## InCr4NiSe8 [F-43m], +1.5% uniaxial strain along [001]
PBEsol results
remark: doubtful
calculated electronic band gap: 0.00 eV

## triclinic NiPdRu$_2$SiGe$_3$ [P1], P1 chemical order, 17% hetero-pairs
r2SCAN results
mass density: 8.828 g/cm^3
nearest-neighbor distance averaged over all atoms: 2.416 angstrom
unit-cell parameter a: 6.344 angstrom
b lattice parameter: 6.477 angstrom
unit cell dimension c: 7.177 angstrom

## tetragonal Hg$_5$SeTe$_4$ [I$\bar{4}$m2]
Stillinger-Weber (force field) results
single-crystal elastic constant C44: 18.32 GPa
isotropic Poisson ratio (VRH): 0.346
longitudinal acoustic velocity (polycrystalline average): 2.807 km s⁻¹
aggregate shear-wave velocity V$_S$: 1.361 km s⁻¹
Debye temperature from elastic constants: 142.6 K

## trigonal HgS [P3m1]
r2SCAN results
unit-cell parameter a: 4.193 angstrom
unit cell dimension c: 27.38 angstrom
mass density: 7.413 g/cm^3
nearest-neighbor distance averaged over all atoms: 2.566 angstrom
experiment: HgS (phase not stated): density 7.73 g/cm³

## hexagonal In$_3$Pd$_2$Y$_3$ [P$\bar{6}$2m], under biaxial strain of -1.6% in the (0001) plane
r2SCAN results
remark: doubtful
energy difference ΔE with respect to the unstrained lattice: 4.699 meV per atom

## orthorhombic PbCl$_2$, sheared by +0.75% between the [010] and [100] axes
mTASK results
electron effective mass: 0.89 m_e

## orthorhombic Pt$_7$PdW$_2$Mo$_2$ [Pmm2]
PBEsol results
V/N: 14.9 Å^3/atom

## triclinic MnCuO$_2$ [P$\bar{1}$]
PBE0 results
calculated electronic band gap: 2.82 eV

## tetragonal Ce$_2$Se$_2$BrCl [P$\bar{4}$m2], uniaxial strain ∥ [001]: -1%
PBEsol+SOC results
N(E) within ~0.2 eV of E$_F$: 2.782 states/eV per atom
maximum site-projected spin moment: 0.864 μB
largest magnitude of the atomic orbital moment μ$_L$: 1.074 μB

## rhombohedral Hg$_4$SSe$_2$Te [R3m]
N12 results
calculated electronic band gap: 0.00 eV

## cubic Ni$_3$CrS$_4$ [P$\bar{4}$3m]
PBEsol results
net magnetic moment μ: 0.07 μ_B/atom

## rhombohedral Cd$_3$Mg$_2$S$_4$Te [R3m]
PET-OMat-S (machine-learned potential) results
heat of formation: -0.82 eV per atom